Task: estimate the r2SCAN meta-GGA result for a sulfur divacancy in zincblende zinc sulfide in F4̄3m, #216 (ground-state configuration in each charge state) (remark: not checked against measurements).
Answer: relaxation volume (charge +2, Fermi level at the valence band top) 4.0 Å³, relaxation volume (charge +2, Fermi level at the conduction band bottom) 22.7 Å³, slope of the formation energy with tensile biaxial strain in the (001) plane (charge +2, Fermi level at the valence band top, minimum over orientations) -57 meV/%, slope of the formation energy with tensile biaxial strain in the (001) plane (charge +2, Fermi level at the valence band top, maximum over orientations) 12 meV/%, slope of the formation energy with tensile strain under uniaxial stress along [110] (charge +2, Fermi level at the valence band top, minimum over orientations) -29 meV/% and slope of the formation energy with tensile strain under uniaxial stress along [110] (charge +2, Fermi level at the valence band top, maximum over orientations) 40 meV/%

Q: What does r2SCAN meta-GGA give for an O atom (bonded to 3 Ga at 1.82 to 2.00 Å) in amorphous Ga₂O₃ (a-Ga₂O₃) (pristine, quenched model 4) (remark: such values missed their lab check; a learned potential made the glass)?
A: The quadrupole coupling C_Q of ¹⁷O is 3.87 MHz and the field-gradient asymmetry η is 0.85.

Q: What does r2SCAN meta-GGA give for N on the O site complexed with Ti on the Hf site in m-hafnium oxide (charge +2, at a 3-fold site of O, C1 symmetry, local vibrational mode: the only one, mainly a stretch of O-N) (remark: its lab check passed, but had no case like this)?
A: The harmonic wavenumber is 991 cm-1, the harmonic wavenumber (¹⁵N in place of ¹⁴N at the defect's N) is 973 cm-1 and the harmonic wavenumber (¹⁸O in place of ¹⁶O at an O 1.38 Å from the defect's N) is 966 cm-1.

Q: What does r2SCAN+rVV10 give for the reaction Si2H5* → SiH* + SiH4(g) (elimination from an adsorbed fragment; the group's SiH3 leaves with one of its own H atoms) at two bonded surface atoms (Ge-Si2H5 and Ge-H) on otherwise hydrogen-covered silicon (110) surface (cell cross-section 1.25 nm² parallel to the surface) (remark: not checked against measurements; no saddle was found)?
A: The activation barrier is 2.07 eV.

Q: What does LAK + Boltzmann transport give for (110)-oriented CoSi₂ (calcium fluoride structure) with adsorbed oxygen at one atom per surface cell (slab supercell with a 120 Å² surface area per side) (remark: the same calculation in r2SCAN missed its lab check on pure metals; the bare face reconstructs in this cell)?
A: The diffuseness 1 - p of electron scattering (share of drift momentum lost, 0 if specular) is 0.454, the added resistivity times thickness per surface of a thick film (averaged over current directions) is 7.98 μΩ cm nm, the added resistivity times thickness per surface of a thick film (current along [1-10]) is 5.74 μΩ cm nm, the added resistivity times thickness per surface of a thick film (current along [001]) is 10.29 μΩ cm nm, the diffuse-scattering cross-section per defect is 19.0 Å² and the rise in resistivity times thickness over the clean surface's, scaled to one defect per nm² is 3.33 μΩ cm nm.

Task: estimate the r2SCAN+rVV10//rev-vdW-DF2 result for H₂* → 2 H* on Cl-precovered Rh(111) (7.0 Cl/nm²) (1.01 nm² of surface per periodic cell) (remark: the same calculation in rev-vdW-DF2 missed its lab check on clean surfaces' barriers; the slab's lower magnetic state isn't used; it binds differently on the clean surface).
Answer: energy of the transition state less that on the clean surface, both relative to the gas 0.70 eV

Task: estimate the r2SCAN meta-GGA result for Ru migration by the interstitial mechanism in Ti2AlN in P63/mmc.
Answer: Bader charge of Ru (at the transition state) -3.49 e, magnetic moment of Ru (at the transition state) 0.0 μB, relaxation volume (at the transition state) 13.9 Å³, shortest Ru-Al distance (at the transition state) 2.24 Å and shortest Ru-Ti distance (at the transition state) 2.52 Å

Task: estimate the r2SCAN on r2SCAN+rVV10 geometries result for Al-for-Zn substitution at the (101̄0) 180° domain wall of wurtzite-structure ZnO (zigzag inversion domain boundary (IDB*), charge state q = +1, one defect per 101 Å² of wall, planar wall motion) (remark: not checked against measurements).
Answer: barrier for the same area of wall without the defect 1.477 eV

Task: estimate the r2SCAN+rVV10 result for an N atom (in C6H23HfN6Ti; bonded to H, Ti and Hf; donating an H bond to N) of the adsorbed product of the step Hf-N-H* + Ti(NMe2)4 → Hf-N-Ti(NMe2)3* + HNMe2 (earlier: HfCl4 binds at N-H and loses Cl as HCl, then NH3 replaces the grafted group's Cl with NH2, releasing HCl (three times)) on β-Si₃N₄ (0001) with surface densities of 6.0 nm⁻² for NH₂ and 6.0 nm⁻² for NH (0.67 nm⁻² coverage) (remark: the product may have lower forms).
Answer: bond length N-H 1.02 Å, bond length N-Ti 1.96 Å, bond length N-Hf 2.02 Å, hydrogen-bond length from H to its acceptor (donated to N) 2.17 Å and height above the adsorbate-free surface's top heavy atom 1.4 Å

Q: What does transition-state theory on optB88-vdW//r2SCAN+rVV10 give for the reaction MoCl5 → MoCl4* + Cl* at a full inhibitor layer of butanal (bound by butanal → C4H7O* + ½ H2; 5.9 per nm²) on clean (110) surface of molybdenum (lateral cell area 1.54 nm², under 10 Pa of gas) (remark: not checked against measurements; each molecule is taken to wait as the bound ion; from a constrained structure, not a true saddle; the adsorbed precursor is ionized, so this holds only at about one per cell; the inhibitors move aside, over an unknown barrier; the rate leaves out the wait in a deeper state, so may be far too fast; the top may be a constrained point on the way into the layer; with estimated vibrations)?
A: The log10 of the rate constant of the reaction from the adsorbed state in s⁻¹ (400 °C) is 4.3.

Q: What does harmonic transition-state theory on optB88-vdW//rev-vdW-DF2 give for the reaction Ru(hfac)(CO)2* → Ru(CO)2* + hfac* on Ru(0001) (hfac: hexafluoroacetylacetonate) (remark: the same calculation in rev-vdW-DF2 missed its lab check on barriers; the saddle has no imaginary mode on a rigid slab; the barrier may be too low, as DFT didn't follow the whole path)?
A: The log10 of the forward rate constant in s⁻¹ (200 °C) is 5.9, the log10 of the forward rate constant in s⁻¹ (300 °C) is 7.1, the log10 of the forward rate constant in s⁻¹ (400 °C) is 8.0 and the log10 of the backward rate constant in s⁻¹ (300 °C, per site at unit coverages) is 8.7.

Q: What does ωB97X-D3(BJ) give for gaseous ZrCl(NH2)⁻ (doublet, anion of: amidochlorozirconium)?
A: The zero-point energy is 0.645 eV, the lowest harmonic wavenumber is 73 cm-1 and the highest harmonic wavenumber is 3665 cm-1.

Q: What does rev-vdW-DF2//PBE0-D3(BJ) give for the gas-phase reaction PhEt → cyclo[C(CH2)CHCHCHCHCH] + CH3 (PhEt: ethylbenzene)?
A: The reaction enthalpy at 298 K is 313.4 kJ/mol.

Q: What does HSE06 ΔSCF on r2SCAN+rVV10 geometries give for a C atom (in C4H12NSi; bonded to 3 H and N; one of 2 alike) of the adsorbed product of the step O-H* + SiMe2(NMe2)2 → O-SiMe2(NMe2)* + HNMe2 on hydroxylated α-Al2O3(0001), with 15.3 bridging OH per nm² (coverage 0.73 per nm²) (remark: its lab check passed, but had no case like this; the product may have lower forms)?
A: The core-level C 1s binding energy (from the vacuum level of the adsorbate-free surface, calibrated to one measured line) is 290.17 eV.

Task: estimate the r2SCAN meta-GGA result for thorium at the coincidence-lattice interface of iridium (111) with the tantalum-terminated (0001) face of WC-type TaN (substituting on the most compressed Ir site, one solute atom per 1.02 nm², matched at 16:13 surface cells, rotated by 13.9°, TaN strained by 2.7% and 2.7%) (remark: not checked against measurements; an idealized interface, with no sites tried inside the TaN).
Answer: segregation energy from a substitutional site in bulk Ir (negative if bound) -0.07 eV

Task: estimate the DD-RSH-CAM result for Al in an interstitial position in B-tantalum pentoxide (remark: a lower state may be missing; this method missed its lab check).
Answer: transition level above valence band (+3/+2) 4.84 eV and transition level below conduction band (+3/+2) 0.81 eV

Task: estimate the RPBE result for a single tungsten adatom on iridium (111) subjected to 3% in-plane biaxial compression (remark: the same calculation in r2SCAN+rVV10 missed its lab check on metal adatoms).
Answer: adsorption energy from the free atom (negative if bound) -5.678 eV

Task: estimate the r2SCAN with semicore states result for an In atom (bonded to 6 O at 2.13 to 2.29 Å) in amorphous In2O3 (defect-free, quenched sample 2) (remark: such values missed their lab check, which had only other elements; a learned potential made the glass).
Answer: quadrupole coupling C_Q of ¹¹⁵In -225 MHz

Task: estimate the PBEsol on rescaled r2SCAN geometries result for H in an interstitial position in orthorhombic molybdenum mononitride (MoN) in Pnma, #62 (alternative low-energy site, H coordinated by 1 N, 1.08 Å from the nearest ideal N position) (remark: not checked against measurements).
Answer: relative energy (above r2SCAN's most stable site, which has H next to 3 Mo and 4 N; without zero-point energy) 0.53 eV

Task: estimate the transition-state theory on rev-vdW-DF2//r2SCAN+rVV10 result for the reaction O-[C2H6ClSi]* + Ru(EtCp)2 → O-Ru(EtCp)* + [C2H6ClSi]EtCp (Ru(EtCp)2 = bis(ethylcyclopentadienyl)ruthenium) at a full inhibitor layer of dichlorodimethylsilane (bound by SiMe2Cl2 + H* → SiC2H6Cl* + HCl; 2.8 per nm²), less one molecule per cell, on amorphous SiO₂ with 4.1 OH/nm² (lateral cell area 1.45 nm², under 10 Pa of gas) (remark: not checked against measurements; from a constrained structure, not a true saddle; one patch of a glass that a learned potential made; the slab has a lower form; with estimated vibrations).
Answer: log10 of the net rate per site in s⁻¹, ignoring competing reactions (150 °C) -33.5, log10 of the net rate per site in s⁻¹, ignoring competing reactions (250 °C) -26.5 and log10 of the net rate per site in s⁻¹, ignoring competing reactions (350 °C) -22.0

Task: estimate the HSE06 hybrid DFT result for V_O near the a-HfO₂/a-InGaZn₄O₇ interface (0.2 Å into the amorphous HfO2 from interface 1, total charge +2, reaction: H in the O vacancy + H on a nearby anion → the vacancy + H2) (remark: one path at one site in one model; may include a change elsewhere in the stack; not checked against measurements).
Answer: forward barrier 1.02 eV, reverse barrier 1.20 eV and reaction energy (final less initial state) -0.19 eV

Q: What does r2SCAN+rVV10 give for the reaction GeH4 → GeH3* + H* on bare Si(100) in the p(2×2) buckled-dimer reconstruction (cell footprint 1.18 nm²)?
A: The length of the new Ge-Si bond in the product is 2.38 Å and the length of the new H-Si bond in the product is 1.49 Å.

Task: estimate the r2SCAN meta-GGA result for interstitial Ni in Ni2Si in Pnma (remark: this method missed its lab check on diffusion in compounds).
Answer: migration barrier (along a) 0.28 eV, activation energy of diffusion, formation plus migration (along a, stoichiometric crystal at 300 °C) 3.61 eV, migration barrier (along b) 0.29 eV, activation energy of diffusion, formation plus migration (along b, stoichiometric crystal at 300 °C) 3.62 eV, migration barrier (along c) 0.31 eV and activation energy of diffusion, formation plus migration (along c, stoichiometric crystal at 300 °C) 3.64 eV

Task: estimate the ωB97M-V//ωB97X-D3(BJ) result for the gas-phase dissociative electron attachment e⁻ + GeCl2(NEtMe) → GeCl(NEtMe) + Cl⁻ (remark: not checked against measurements).
Answer: thermochemical threshold energy at 0 K -1.64 eV

Q: What does DFT-LDA give for polar orthorhombic (Pca21) HfO₂ with Si on 6.25% of the cation sites ((001) film, -1% biaxial strain, Hf₃₀Si₂O₆₄ SQS cell, single domain, axis 1 = long axis, axis 3 ∥ P (fluorite reference)) (remark: not checked against measurements)?
A: The piezoelectric constant d33,f of a clamped film (along its normal) is -3.86 pm/V.

Q: What does binary-encounter-Bethe (BEB) theory on Hartree-Fock orbitals with an ωB97M-V threshold give for gaseous RuMeCl (name: chloro(methyl)ruthenium) (remark: not checked against measurements; Hartree-Fock's electronic state may differ from DFT's; a ground state's spin is unsure)?
A: The total electron-impact ionization cross section at 10 eV is 0.0808 Å², the total electron-impact ionization cross section at 12 eV is 0.414 Å², the total electron-impact ionization cross section at 15 eV is 1.73 Å², the total electron-impact ionization cross section at 20 eV is 4.34 Å², the total electron-impact ionization cross section at 30 eV is 7.75 Å² and the total electron-impact ionization cross section at 50 eV is 10.4 Å².

Task: estimate the CCSD(T)//ωB97X-D3(BJ) result for the capture of a free electron by vapor-phase InH₂(NH₃) with dissociation to InH₂⁻ + NH₃ (remark: not checked against measurements).
Answer: thermochemical threshold energy at 0 K -0.82 eV

Task: estimate the HSE06 on r2SCAN geometries result for a Zn atom (bonded to 4 O at 1.90 to 2.22 Å) in a-InGaZnO₄ (low density, 4.75 g/cc) (pristine, quenched model 5) (remark: such values missed their lab check; a learned potential made the glass; the sign means little, as η is near 1).
Answer: quadrupole coupling C_Q of ⁶⁷Zn -23.4 MHz

Task: estimate the PBE0-D3(BJ) result for the gas-phase reaction GaEt3(SMe2) → GaEt3 + Me2S.
Answer: Ga-S distance to the leaving ligand in the reactant 2.595 Å, total Wiberg-Mayer bond order to the leaving ligand 0.43, relaxed force constant of the bond that breaks 37 N/m, Bader charge on the leaving ligand in the reactant 0.11 e and electronic dissociation energy to unrelaxed fragments 81 kJ/mol

Q: What does HSE06 on r2SCAN geometries give for an H atom (neighbours In at 1.73 Å (which has 4 O), Zn at 2.00 Å (4 O); nearest O at 2.29 and 2.77 Å) at an O vacancy holding one H (charge -1; as H on metal; the missing O was bonded to 1 In and 2 Zn; nearest metals Zn at 1.8 Å, In at 2.1 Å, Zn at 2.8 Å, Zn at 2.8 Å and Zn at 3.0 Å) in amorphous 1:3:6 indium-gallium-zinc oxide (remark: such values missed their lab check, which had only other elements; a learned potential made the glass; it may ionize in a larger cell; metals trap two of the electrons, and in HSE06 such forms are almost never as stable as charge +1)?
A: The quadrupole coupling C_Q of ²H is 0.058 MHz and the field-gradient asymmetry η is 0.20.

Q: What does scalar-relativistic r2SCAN give for an isolated pair of neutral K and I atoms (lowest electronic state found)?
A: The energy of the next electron configuration found above the lowest (1.6 Å apart) is 0.83 eV.

Task: estimate the DFT (PBEsol) result for the clean W-terminated WC(0001) surface with an adsorbed Pd_4 cluster (best structure from the search, no reaction with the substrate) (remark: the same calculation in r2SCAN+rVV10 missed its lab check; a larger cell may hold a lower, longer shape).
Answer: binding energy per atom against isolated adatoms (positive if bound) 0.12 eV, energy to detach one atom as an isolated adatom 0.16 eV, energy per atom relative to the bulk metal -0.58 eV, binding energy per atom against free atoms (positive if bound) 5.02 eV and energy to split into adsorbed clusters of 2 and 2 atoms 0.30 eV